r2SCAN with HSE06 band edges predicts that sodium in an interstitial position (Na_i) in wurtzite GaN (using elemental reference phases for the atomic chemical potentials) (remark: a lower state may be missing; not checked against measurements) has an E_form (EF at midgap) of 2.85 eV and a stable charge state q at midgap EF of 1 e.

r2SCAN+rVV10 predicts that atomic Cl adsorbed on α-cristobalite SiO2(101) with 4.9 NH2 per nm² (adsorbate surface density 0.61 × 10¹⁸ m⁻²) (remark: the surface is metastable, as it has a lower form) has a shortest bond from adsorbate Cl to surface N of 2.46 Å.

ωB97M-V/SMD//B3LYP-D4 with 12 explicit outer waters and a learned potential's vibrations predicts that the aqueous conversion of [Y(C2H5O7P2)(OH)(H2O)6]⁻ (square antiprismatic, singlet, ligand bound by 1 phosphoryl O, protonated at alcohol O and phosphoryl O) to [Y(C2H5O7P2)(OH)(H2O)4]⁻ (dodecahedral, singlet, ligand bound by 3 phosphoryl O, protonated at alcohol O and phosphoryl O) (balanced by liquid water; ligand, in any protonation state: 1-hydroxyethane-1,1-diphosphonate) (remark: not checked against measurements; unsure by about 10 kJ/mol) has a standard Gibbs free energy change at 25 °C of 18.0 kJ/mol.

PBEsol gives HfO2, tetragonal, S.G. P42/nmc, cation sites 3.12% Al and 3.12% Ta (cell and ions relaxed to zero stress, single Hf30AlTaO64 SQS cell) (remark: the same calculation in r2SCAN+rVV10 missed its lab check; the tetragonal cell is distorted, and is tetragonal only on average; the cell is held, and may deform if free; functionals disagree widely) an average clamped static dielectric constant of 29.5, an ε_min^S (static, smallest principal value) of 18.5, an intermediate principal clamped static permittivity ε^S of 24.4 and a highest principal static relative permittivity at constant strain of 45.7.

scalar-relativistic CCSD(T) predicts that a pair of neutral Mg and Bi atoms in vacuum (energy: CM frame, scattering: classical, potential: repulsive part, state: lowest found) (remark: not checked against measurements) has a diffusion cross section at 100 eV of 4.17 Å², a diffusion cross section at 300 eV of 2.53 Å², a diffusion cross section at 1000 eV of 1.30 Å² and a diffusion cross section at 3000 eV of 0.645 Å².

HSE06 on r2SCAN+rVV10 geometries predicts that a free-standing (001) film of 6 cation layers cut from non-polar orthorhombic (Pbcn) HfO2 (indexed on a 4.9 × 5.7 × 5.2 Å cell, with 2 H2O taken up on each face per 28 Å² cell) (remark: not checked against measurements) has an energy above the monoclinic bulk (space group P21/c), with H2O referenced to the free molecule at 0 K of 22.4 meV per cation and a polymorph energy of the bulk from which the slab was cut, measured from the monoclinic (P21/c) bulk of 65.5 meV per cation.

r2SCAN-D4//PBE0-D3(BJ) predicts that the gas-phase reaction Mg(acac)2(NHMe2) → Mg(acac)2 + HNMe2 (acac: acetylacetonato) (remark: not checked against measurements) has a bond-breaking enthalpy at 298 K of 66.6 kJ/mol.

BEEF-vdW on rescaled rev-vdW-DF2 geometries gives a substitutional Ga atom in the topmost atomic layer of the stepped Mo(321) surface (remark: the same calculation in rev-vdW-DF2 missed its lab check on pure metals) an energy change on replacing one molybdenum atom with gallium drawn from gaseous GaH3 less 3/2 H2, the removed atom going to solid molybdenum of -2.94 eV and a segregation energy ΔE_seg referenced to a like site 4.0 Å beneath the surface (negative values favour this site) of -1.56 eV.

r2SCAN gives interstitial O near the a-HfO2/a-In3GaZn2O8 interface (0.9 Å into the amorphous HfO2 from interface 1, bonded to 2 Hf + 1 O at charge +1, bonded to 1 Hf + 1 In + 1 Zn at charge -2, Fermi level at the VBM of amorphous In3GaZn2O8, against O2 molecules) (remark: one site in one model; not checked against measurements) a formation energy, charge state +1 of 0.35 eV, a formation energy, charge state 0 of 0.55 eV, a formation energy, charge state -1 of 1.36 eV and a formation energy, charge state -2 of 1.81 eV.

HISS gives interstitial H near the interface of amorphous ZrO2 on amorphous SiO2 (1.3 Å into the amorphous SiO2 from interface 1, bonded to 1 O at charge +1, bonded to 1 Si at charge -1) (remark: one site in one model; a metastable level in HSE06; the H stays a proton, with its electrons on the stack's own atoms; its depth differs with its charge; the same calculation in HSE06 missed its lab check) a (0/-1) charge transition level above the VBM of amorphous ZrO2 of 2.85 eV.

PBE0-D3(BJ)//ωB97X-D3(BJ) predicts that the gas-phase dissociative ionization e⁻ + SiF4(py) → SiF4 + pyridine⁺ + 2 e⁻ (py: pyridine) (remark: not checked against measurements) has a thermochemical onset at 0 K of 9.34 eV.

scalar-relativistic r2SCAN predicts that an isolated pair of neutral Ti and Pd atoms (lowest electronic state found, the interaction energy over the bare nuclei's repulsion) (remark: not checked against measurements; r2SCAN's free Ti atom has a configuration that isn't the lowest in CCSD(T)) has a screening function Φ(R = 1.5 Å) of 0.000678, a screening function Φ(R = 1.6 Å) of 0.000280, a screening function Φ(R = 1.8 Å) of -0.000158 and a screening function Φ(R = 2 Å) of -0.000353.

r2SCAN+rVV10 predicts that the WSSe/WSSe bilayer (AbA BcB, bottom layer Se-W-S, top layer S-W-Se, both read upward) (sites labeled bottom to top, uppercase for anions and lowercase for cations) (remark: not checked against measurements) has a valence band maximum at the Γ point with respect to the top-surface vacuum level of -4.783 eV, a fraction of the VBM state localized on layer 1 from the bottom of 47 %, a fraction of the VBM state localized on layer 2 from the bottom of 53 %, a conduction band edge at K with respect to the vacuum level above the slab of -3.528 eV, a projected weight of the lowest-energy conduction band state on layer 1 from the bottom of 100 % and a projected weight of the lowest-energy conduction band state on layer 2 from the bottom of 0.00 %.

ωB97M-V/SMD//B3LYP-D4 with 12 explicit outer waters gives the aqueous [Bi(NH3)5(H2O)3]³⁺ ion (square antiprismatic, singlet) a net IAO charge on the outer-sphere waters of 0.33 e.

B2GP-PLYP-D3(BJ)//ωB97X-D3(BJ) predicts that SnH⁺ formation from gas-phase SnHF (e⁻ + SnHF → SnH⁺ + F + 2e⁻) (remark: not checked against measurements) has a thermochemical onset at 0 K of 12.17 eV.

r2SCAN predicts that an O atom (bonded to 1 Ga and 3 Zn; 2.73 Å from the defect) at an O vacancy holding one H (charge -1; as H on metal; the missing O was bonded to 1 In and 2 Zn; nearest metals Zn at 1.6 Å, Zn at 1.9 Å, In at 2.0 Å, Zn at 3.0 Å and Zn at 3.1 Å) in amorphous oxide with a metal composition of In:Ga:Zn = 1:1:2 (remark: such values missed their lab check; a learned potential made the glass; it may ionize in a larger cell; metals trap two of the electrons, and in HSE06 such forms are almost never as stable as charge +1) has a ¹⁷O NMR quadrupolar coupling parameter C_Q of 2.90 MHz and an EFG asymmetry parameter η of 0.52.

r2SCAN predicts that oxygen vacancy in amorphous In–Ga–Zn–O (In:Ga:Zn = 2:1:1) (mean for O sites in In2Zn1 coordination) (remark: a learned potential made the glass; not checked against measurements) has a ΔE relative to the O-site average, q = +2 of -0.10 eV.

r2SCAN+rVV10 predicts that isolated Sn atom on free-standing monolayer 1H-MoS2 with one ring bounded by three vacant S columns (transition-state structure for through-plane migration across the sheet) has a vertical distance from the sheet midplane of 0.00 Å, a Bader charge of Sn of -0.52 e, a site-projected moment of Sn (Hirshfeld scheme) of 0.03 μ_B, a net magnetic moment (spin) of 0 μ_B, a minimum Sn–Mo separation of 2.52 Å and an energy required to deform the sheet of 3.26 eV.

HSE06 on r2SCAN geometries gives an O atom (neighbours Ga at 1.83 Å (which has 4 O), Zn at 2.05 Å (4 O), In at 2.15 Å (6 O); H at 2.27 Å; 2.27 Å from the defect) at interstitial H (charge 0; as H on metal; nearest metals In at 1.9 Å, Ga at 2.0 Å, Zn at 2.4 Å, In at 3.5 Å and Zn at 3.6 Å) in amorphous oxide with a metal composition of In:Ga:Zn = 3:1:1 (remark: a learned potential made the glass; the structure isn't a minimum in HSE06; this form is never the stable one in HSE06) an A_iso(¹⁷O) of -17.1 MHz, a smallest-magnitude ¹⁷O A-tensor principal component of -3.9 MHz, an oxygen-17 principal hyperfine parameter A of intermediate magnitude of -4.3 MHz and a ¹⁷O hyperfine coupling Azz (largest-magnitude principal value) of -43.1 MHz.

DD-PBE0 on HSE06 geometries gives a zinc atom occupying a gallium lattice site (Zn_Ga) in β-Ga2O3 (charge +1, spin 1, on the Ga site with 4 O at a mean 1.84 Å, about Cs symmetry, nucleus: Ga with 6 O at 1.93 to 2.09 Å, 3.36 Å from the atom with the most spin, mean of 2 alike) (remark: the isotropic part lacks core polarization) an isotropic hyperfine parameter a(⁶⁹Ga) of -8.96 MHz and a ⁶⁹Ga anisotropic hyperfine parameter b (A∥ = a + 2b) of 0.20 MHz.

LAK on r2SCAN geometries gives an O atom (bonded to 2 In and 2 Zn at 2.00 to 2.18 Å) in amorphous InGaZnO4 (defect-free, quenched sample 7) (remark: such values missed their lab check; a learned potential made the glass; the sign means little, as η is near 1) a ¹⁷O NMR quadrupolar coupling parameter C_Q of 3.29 MHz.

ωB97M-V//r2SCAN+rVV10 predicts that AlMe2Cl adsorbed on bare diamond(100), with symmetric dimers (2×1) (coverage 0.99 per nm², intact) (remark: the same calculation in r2SCAN+rVV10 missed its lab check; partly dissociated, with a bond stretched by over 18%; counts from the monomer, though the vapour can be largely dimers; at best metastable, as a reacted form is lower in r2SCAN+rVV10) has a ΔE_ads (negative means binding) of -1.25 eV.

rev-vdW-DF2 predicts that the elementary step Pt(CH2)* + * → Pt* + CH2* on Pt(111) has a platinum-carbon distance in the activated complex (bond being broken) of 2.38 Å, a transition-state imaginary-mode wavenumber with immobile slab atoms, sign dropped of 272 cm^-1, a Q_ads^TS (Bader, net) of -0.06 e and a ZPE correction to the forward barrier of -0.03 eV.

PBEsol gives polar orthorhombic (Pca21) HfO2 with Sc on 3.12% of the cation sites and Ta on 3.12% of the cation sites (stress-free, one quasi-random Hf30ScTaO64 cell) (remark: not checked against measurements) a cell parameter a of 5.224 Å, a unit-cell parameter b of 5.012 Å and a unit-cell edge c of 5.037 Å.